{"formula": "Ag₃Mg", "case": "(111) thin film, around 7 angstroms thick, outermost magnesium swapped out for titanium", "xc": "DFT (PBEsol)", "remark": "doubtful", "electronic DOS in a window of about ±0.2 eV centered on the Fermi energy [states/eV per atom]": 1.077}
{"formula": "VSi₂", "case": "(0001) thin film, around 8 angstroms thick, outermost vanadium swapped out for tantalum", "xc": "DFT-LDA", "electronic DOS in a window of about ±0.2 eV centered on the Fermi energy [states/eV per atom]": 0.731}
{"formula": "NbReSi", "sg": "P-62m", "case": "(10-10) surface, 11.9 Å film", "xc": "r2SCAN meta-GGA", "electronic DOS in a window of about ±0.2 eV centered on the Fermi energy [states/eV per atom]": 0.449}
{"formula": "SrHfSbBi (112̄0)", "sg": "R3m", "case": "slab thickness = 6.4 Å", "xc": "DFT (PBEsol)", "electronic DOS in a window of about ±0.2 eV centered on the Fermi energy [states/eV per atom]": 0.936}
{"formula": "NbTiGe₂", "sg": "Cmmm", "xc": "r2SCAN meta-GGA", "electronic DOS in a window of about ±0.2 eV centered on the Fermi energy [states/eV per atom]": 0.466, "⟨v_F⟩ [10⁵ m/s]": 4.458}
{"formula": "PtTe", "sg": "R3̄m", "xc": "DFT (PBEsol)", "electronic DOS in a window of about ±0.2 eV centered on the Fermi energy [states/eV per atom]": 0.462, "⟨v_F⟩ [10⁵ m/s]": 8.233}
{"formula": "TiZrN₂ (110)", "sg": "P4/mmm", "case": "slab thickness = 11.1 Å", "xc": "DFT (PBE)", "electronic DOS in a window of about ±0.2 eV centered on the Fermi energy [states/eV per atom]": 0.423}
{"formula": "La3ScGe3", "sg": "P-6m2", "case": "(11-20) surface, 7.0 Å film", "xc": "vdW-DF2", "electronic DOS in a window of about ±0.2 eV centered on the Fermi energy [states/eV per atom]": 0.803}
{"formula": "tetragonal CsO₂", "sg": "I4/mmm", "xc": "PBE+D3", "electronic DOS in a window of about ±0.2 eV centered on the Fermi energy [states/eV per atom]": 2.286, "⟨v_F⟩ [10⁵ m/s]": 0.800}
{"formula": "EuGe2-type CaSi₂ (112̄0)", "case": "slab thickness = 15.5 Å", "xc": "PBE+D4", "electronic DOS in a window of about ±0.2 eV centered on the Fermi energy [states/eV per atom]": 0.245}
{"formula": "Cu₂ThSi₂ (100)", "sg": "I4/mmm", "case": "slab thickness = 6.1 Å", "xc": "DFT (PBEsol)", "remark": "doubtful", "electronic DOS in a window of about ±0.2 eV centered on the Fermi energy [states/eV per atom]": 0.669}
{"formula": "Ru", "case": "(101̄0) thin film, thickness ≈ 9 Å", "xc": "DFT-LDA", "electronic DOS in a window of about ±0.2 eV centered on the Fermi energy [states/eV per atom]": 1.299}
{"formula": "Mo₅Nb", "sg": "Cmmm", "xc": "DFT (PBE)", "electronic DOS in a window of about ±0.2 eV centered on the Fermi energy [states/eV per atom]": 0.523}
{"formula": "AuLa", "sg": "Cmcm", "xc": "revPBE", "electronic DOS in a window of about ±0.2 eV centered on the Fermi energy [states/eV per atom]": 0.787, "⟨v_F⟩ [10⁵ m/s]": 4.142}
{"formula": "AuCoGeSi (100)", "sg": "Pmn2₁", "case": "slab thickness = 7.1 Å", "xc": "DFT (PBE)", "electronic DOS in a window of about ±0.2 eV centered on the Fermi energy [states/eV per atom]": 0.501}
{"formula": "WRuO4", "sg": "Cmmm", "case": "(010) surface, 3.4 Å film", "xc": "vdW-DF-C09", "electronic DOS in a window of about ±0.2 eV centered on the Fermi energy [states/eV per atom]": 1.069}
{"formula": "CoPt", "sg": "C2/m", "case": "(001) surface, 8.8 Å film", "xc": "DFT (PBEsol)", "electronic DOS in a window of about ±0.2 eV centered on the Fermi energy [states/eV per atom]": 1.240, "electron spin polarization in an energy window around E_F [%]": -69.77, "largest single-site spin moment (m_max) [Bohr magnetons]": 1.953}
{"formula": "In (001)", "sg": "I4/mmm", "case": "slab thickness = 4.3 Å", "xc": "DFT (PBE)", "remark": "doubtful", "electronic DOS in a window of about ±0.2 eV centered on the Fermi energy [states/eV per atom]": 0.738}
{"formula": "TiZrHfN₃", "sg": "Imm2", "xc": "DFT (PBEsol)", "electronic DOS in a window of about ±0.2 eV centered on the Fermi energy [states/eV per atom]": 0.390}
{"formula": "2H-TaS₂", "case": "free-standing 2D crystal, 4 layers thick", "xc": "DFT-LDA", "electronic DOS in a window of about ±0.2 eV centered on the Fermi energy [states/eV per atom]": 0.755}
{"formula": "IrTiSi₂ (010)", "sg": "P2₁/m", "case": "slab thickness = 4.0 Å", "xc": "DFT (PBEsol)", "electronic DOS in a window of about ±0.2 eV centered on the Fermi energy [states/eV per atom]": 0.553}
{"formula": "PtNi3Al4", "sg": "P4/mmm", "case": "(110) surface, 4.1 Å film", "xc": "DFT (PBEsol)", "electronic DOS in a window of about ±0.2 eV centered on the Fermi energy [states/eV per atom]": 0.668}
{"formula": "Al₆Ga (100)", "sg": "C2/m", "case": "slab thickness = 9.4 Å", "xc": "DFT (PBEsol)", "electronic DOS in a window of about ±0.2 eV centered on the Fermi energy [states/eV per atom]": 0.394}
{"formula": "Al₃CuTi₂", "sg": "Cm", "xc": "r2SCAN meta-GGA", "electronic DOS in a window of about ±0.2 eV centered on the Fermi energy [states/eV per atom]": 0.691}